First-principles data

Conduction electrons in monoclinic InF2 (space group C2/c) was studied in HSE06+SOC, where its highest power factor over relaxation time (300 K) equals 3.0 ×10¹⁰ W/(m K² s), its highest power factor over relaxation time (600 K) equals 8.4 ×10¹⁰ W/(m K² s) and its highest power factor over relaxation time (900 K) equals 15 ×10¹⁰ W/(m K² s).
tetragonal BaSe2S (space group P-42_1m) was studied in r²SCAN+rVV10, where its rms displacement at 298 K (Ba, c) equals 0.102 Å, its rms displacement at 298 K (Ba, perpendicular to c) equals 0.130 Å, its rms displacement at 298 K (Se, c) equals 0.128 Å, its rms displacement at 298 K (Se, perpendicular to c) equals 0.111 Å, its rms displacement at 298 K (S, c) equals 0.116 Å and its rms displacement at 298 K (S, perpendicular to c) equals 0.124 Å.